Calculated properties

At the PBEsol level, CaNi2Si (space group P6_3/mmc, hexagonal) (remark: not checked against measurements) shows an electron-phonon coupling constant λ of 0.328, an electron–phonon transport coupling parameter λ_tr for current along a of 0.327, a transport EPC constant λ_tr (c axis) of 0.307 and an ω_log of 19.1 meV.
According to r²SCAN with spin–orbit coupling, ThCr2Si2-type YIr2Si2 (remark: not checked against measurements) has an electron-phonon coupling constant λ of 0.354, an electron–phonon transport coupling parameter λ_tr for current along a of 0.378, a transport EPC constant λ_tr (c axis) of 0.346 and an ω_log of 20.7 meV.
At the r²SCAN with spin–orbit coupling level, SrAg2Ge2 (space group I4/mmm, tetragonal) (remark: not checked against measurements) shows an electron-phonon coupling constant λ of 0.368, an electron–phonon transport coupling parameter λ_tr for current along a of 0.356, a transport EPC constant λ_tr (c axis) of 0.333 and an ω_log of 12.3 meV.
At the r²SCAN with spin–orbit coupling level, L12 ScPd3 (space group Pm-3m) (remark: not checked against measurements) shows an electron-phonon coupling constant λ of 0.247, a λ_tr of 0.269 and an ω_log of 13.1 meV.
At the RPBE level, body-centered cubic vanadium (remark: not checked against measurements) shows an electron-phonon coupling constant λ of 1.47, a λ_tr of 1.41 and an ω_log of 16.9 meV. Measurements on V (Im-3m) find an electron–phonon coupling constant of 0.6 (empirical, from tunnelling, Tc and specific heat).
According to r2SCAN, breithauptite (nickel antimonide) (space group P6_3/mmc, hexagonal) (remark: not checked against measurements) has an electron-phonon coupling constant λ of 0.277, an electron–phonon transport coupling parameter λ_tr for current along a of 0.304, a transport EPC constant λ_tr (c axis) of 0.342 and an ω_log of 14.5 meV.
At the RPBE level, L10 TiGa (remark: not checked against measurements) shows an electron-phonon coupling constant λ of 0.351, an electron–phonon transport coupling parameter λ_tr for current along a of 0.342, a transport EPC constant λ_tr (c axis) of 0.562 and an ω_log of 18.9 meV.
According to r2SCAN, Au2Be (space group I4/mmm, tetragonal) (remark: not checked against measurements) has an electron-phonon coupling constant λ of 0.518, an electron–phonon transport coupling parameter λ_tr for current along a of 0.539, a transport EPC constant λ_tr (c axis) of 0.565 and an ω_log of 10.7 meV.
At the r²SCAN with spin–orbit coupling level, NiAs-type rhodium monotelluride (remark: not checked against measurements) shows an electron-phonon coupling constant λ of 0.718, an electron–phonon transport coupling parameter λ_tr for current along a of 0.673, a transport EPC constant λ_tr (c axis) of 0.848 and an ω_log of 11.4 meV.
According to PBEsol, PdAl2 (space group Fm-3m, cubic) (remark: not checked against measurements) has an electron-phonon coupling constant λ of 0.384, a λ_tr of 0.381 and an ω_log of 17.5 meV.
At the PBEsol level, Pt2CuIn (space group P4/mmm, tetragonal) (remark: not checked against measurements) shows an electron-phonon coupling constant λ of 0.152, an electron–phonon transport coupling parameter λ_tr for current along a of 0.157, a transport EPC constant λ_tr (c axis) of 0.175 and an ω_log of 11.1 meV.
At the r²SCAN with spin–orbit coupling level, ditantalum silicide (Ta2Si) (space group I4/mcm, tetragonal) (remark: not checked against measurements) shows an electron-phonon coupling constant λ of 0.301, an electron–phonon transport coupling parameter λ_tr for current along a of 0.318, a transport EPC constant λ_tr (c axis) of 0.321 and an ω_log of 16.1 meV.
According to r2SCAN, calcium nickel nitride (CaNiN) (space group P4_2/mmc, tetragonal) (remark: not checked against measurements) has an electron-phonon coupling constant λ of 0.0693, an electron–phonon transport coupling parameter λ_tr for current along a of 0.0720, a transport EPC constant λ_tr (c axis) of 0.0882 and an ω_log of 31.8 meV.
At the RPBE level, NiSi (space group Pmmn) (with the a axis shorter than b) (remark: not checked against measurements) shows an electron-phonon coupling constant λ of 0.218, an electron–phonon transport coupling parameter λ_tr for current along a of 0.334, a λ_tr along the b axis of 0.276, a transport EPC constant λ_tr (c axis) of 0.214 and an ω_log of 19.6 meV.
According to RPBE, ScNi (space group Pm-3m, cubic) (remark: not checked against measurements) has an electron-phonon coupling constant λ of 0.248, a λ_tr of 0.289 and an ω_log of 14.8 meV.
At the RPBE level, Heusler Cu2HfAl (space group Fm-3m, cubic) (remark: not checked against measurements) shows an electron-phonon coupling constant λ of 0.322, a λ_tr of 0.363 and an ω_log of 11.7 meV.